DFT results

According to rev-vdW-DF2, SiHCl3 adsorbed on Si-terminated CoSi2(111) precovered with 0.7 iPr-dad per nm² (1.49 nm² cell, iPr-dad: 1,4-diisopropyl-1,4-diazabutadiene) has a longest Cl-Si bond length within the adsorbate of 2.06 Å and a Si-H bond length within the adsorbate of 1.48 Å.